Relaxed structures from a DFT study of these cases:
- interstitial O in Al2Sc (Fd-3m)
- interstitial O next to a vacancy of Sc in Al2Sc (Fd-3m)
- interstitial O next to a vacancy of Al in Al2Sc (Fd-3m)

They can include metastable forms and reference structures, such as a clean host or a free molecule. Learned potentials proposed many of the starting structures, and made any amorphous part.

A periodic cell (Al127OSc64), relaxed in r2SCAN:
192
Lattice="0 -15.1148 0 -15.1148 0 0 0 0 -15.1148" pbc="T T T"
Sc -3.753 -15.099 -15.099
Sc -7.546 -3.776 -15.112
O -1.669 -14.619 -14.619
Al -6.615 -14.168 -14.168
Al -12.376 -12.357 -14.228
Al -4.719 -12.275 -14.181
Al -10.431 -10.429 -14.163
Al -2.843 -10.372 -14.175
Al -8.514 -8.514 -14.177
Al -0.949 -8.485 -14.172
Al -14.168 -6.606 -14.17
Al -6.615 -6.612 -14.169
Al -12.273 -4.73 -14.168
Al -4.716 -4.709 -14.162
Al -10.378 -2.844 -14.169
Al -2.79 -2.814 -14.161
Al -8.494 -0.948 -14.168
Al -0.771 -1.003 -14.065
Sc -9.472 -13.238 -13.238
Sc -1.959 -13.186 -13.186
Sc -13.235 -9.458 -13.24
Sc -5.674 -9.443 -13.228
Sc -9.445 -5.675 -13.226
Sc -1.883 -5.66 -13.223
Sc -13.188 -1.953 -13.185
Sc -5.655 -1.884 -13.219
Al -12.376 -14.228 -12.357
Al -14.242 -12.366 -12.366
Al -4.719 -14.181 -12.275
Al -6.615 -12.285 -12.285
Al -8.512 -10.404 -12.293
Al -0.954 -10.386 -12.286
Al -10.399 -8.516 -12.289
Al -2.837 -8.495 -12.279
Al -12.28 -6.624 -12.282
Al -4.724 -6.61 -12.279
Al -14.158 -4.736 -12.265
Al -6.612 -4.723 -12.278
Al -8.497 -2.835 -12.275
Al -10.401 -0.955 -12.285
Al -0.947 -2.856 -12.223
Al -2.846 -1.034 -12.173
Sc -11.349 -11.351 -11.351
Sc -3.798 -11.324 -11.324
Sc -7.563 -7.564 -11.338
Sc 0 -7.561 -11.342
Sc -11.326 -3.795 -11.326
Sc -3.782 -3.801 -11.311
Sc -7.564 -0.003 -11.341
Sc -0.016 -0.043 -11.227
Al -10.431 -14.163 -10.429
Al -2.843 -14.175 -10.372
Al -8.512 -12.293 -10.404
Al -0.954 -12.286 -10.386
Al -14.161 -10.433 -10.433
Al -6.625 -10.395 -10.395
Al -12.286 -8.518 -10.403
Al -4.731 -8.505 -10.395
Al -10.392 -6.626 -10.393
Al -2.841 -6.619 -10.383
Al -8.502 -4.731 -10.392
Al -0.935 -4.748 -10.37
Al -14.165 -2.854 -10.363
Al -6.616 -2.842 -10.381
Al -12.284 -0.958 -10.39
Al -4.742 -0.946 -10.367
Sc -13.235 -13.24 -9.458
Sc -9.45 -9.455 -9.455
Sc -1.894 -9.453 -9.453
Sc -5.674 -13.228 -9.443
Sc -13.222 -5.683 -9.442
Sc -5.672 -5.674 -9.443
Sc -9.448 -1.895 -9.446
Sc -1.897 -1.912 -9.403
Al -8.514 -14.177 -8.514
Al -0.949 -14.172 -8.485
Al -10.399 -12.289 -8.516
Al -2.837 -12.279 -8.495
Al -12.286 -10.403 -8.518
Al -4.731 -10.395 -8.505
Al -14.175 -8.517 -8.517
Al -6.617 -8.504 -8.504
Al -8.503 -6.617 -8.504
Al -0.945 -6.624 -8.502
Al -10.39 -4.731 -8.5
Al -2.834 -4.731 -8.491
Al -12.271 -2.838 -8.492
Al -4.728 -2.837 -8.488
Al -14.165 -0.954 -8.482
Al -6.625 -0.951 -8.494
Sc -7.563 -11.338 -7.564
Sc 0 -11.342 -7.561
Sc -11.333 -7.563 -7.563
Sc -3.782 -7.558 -7.558
Sc -7.557 -3.781 -7.554
Sc -11.339 -0.002 -7.557
Sc -15.109 -3.787 -7.541
Sc -3.781 0.001 -7.536
Al -14.168 -14.17 -6.606
Al -6.615 -14.169 -6.612
Al -12.28 -12.282 -6.624
Al -4.724 -12.279 -6.61
Al -10.392 -10.393 -6.626
Al -2.841 -10.383 -6.619
Al -8.503 -8.504 -6.617
Al -0.945 -8.502 -6.624
Al -14.165 -6.617 -6.617
Al -6.616 -6.612 -6.612
Al -12.276 -4.725 -6.609
Al -4.725 -4.725 -6.608
Al -10.384 -2.841 -6.609
Al -2.833 -2.837 -6.6
Al -8.506 -0.944 -6.612
Al -0.941 -0.946 -6.599
Sc -9.445 -13.226 -5.675
Sc -1.883 -13.223 -5.66
Sc -13.222 -9.442 -5.683
Sc -5.672 -9.443 -5.674
Sc -9.445 -5.669 -5.669
Sc -1.888 -5.666 -5.666
Sc -13.22 -1.886 -5.667
Sc -5.667 -1.887 -5.663
Al -12.273 -14.168 -4.73
Al -4.716 -14.162 -4.709
Al -14.158 -12.265 -4.736
Al -6.612 -12.278 -4.723
Al -8.502 -10.392 -4.731
Al -0.935 -10.37 -4.748
Al -10.39 -8.5 -4.731
Al -2.834 -8.491 -4.731
Al -12.276 -6.609 -4.725
Al -4.725 -6.608 -4.725
Al -14.161 -4.718 -4.718
Al -6.612 -4.722 -4.722
Al -8.496 -2.833 -4.721
Al -0.935 -2.83 -4.717
Al -10.387 -0.947 -4.726
Al -2.832 -0.94 -4.721
Sc -7.546 -15.112 -3.776
Sc -11.326 -11.326 -3.795
Sc -3.782 -11.311 -3.801
Sc -7.557 -7.554 -3.781
Sc -15.109 -7.541 -3.787
Sc -11.331 -3.774 -3.774
Sc -3.781 -3.778 -3.778
Sc -15.107 -0.001 -3.766
Al -0.947 -12.223 -2.856
Al -14.165 -10.363 -2.854
Al -10.378 -14.169 -2.844
Al -2.79 -14.161 -2.814
Al -8.497 -12.275 -2.835
Al -6.616 -10.381 -2.842
Al -12.271 -8.492 -2.838
Al -4.728 -8.488 -2.837
Al -10.384 -6.609 -2.841
Al -2.833 -6.6 -2.837
Al -8.496 -4.721 -2.833
Al -0.935 -4.717 -2.83
Al -14.161 -2.813 -2.813
Al -6.602 -2.83 -2.83
Al -12.267 -0.939 -2.83
Al -4.706 -0.936 -2.822
Sc -13.188 -13.185 -1.953
Sc -5.655 -13.219 -1.884
Sc -9.448 -9.446 -1.895
Sc -1.897 -9.403 -1.912
Sc -13.22 -5.667 -1.886
Sc -5.667 -5.663 -1.887
Sc -9.432 -1.895 -1.895
Sc -1.886 -1.937 -1.937
Al -0.771 -14.065 -1.003
Al -10.401 -12.285 -0.955
Al -2.846 -12.173 -1.034
Al -12.284 -10.39 -0.958
Al -14.165 -8.482 -0.954
Al -6.625 -8.494 -0.951
Al -8.494 -14.168 -0.948
Al -4.742 -10.367 -0.946
Al -8.506 -6.612 -0.944
Al -0.941 -6.599 -0.946
Al -10.387 -4.726 -0.947
Al -2.832 -4.721 -0.94
Al -12.267 -2.83 -0.939
Al -4.706 -2.822 -0.936
Al -14.103 -0.891 -0.891
Al -6.601 -0.941 -0.941
Sc -7.564 -11.341 -0.003
Sc -0.016 -11.227 -0.043
Sc -11.339 -7.557 -0.002
Sc -3.781 -7.536 0.001
Sc -15.107 -3.766 -0.001
Sc -11.281 -0.023 -0.023
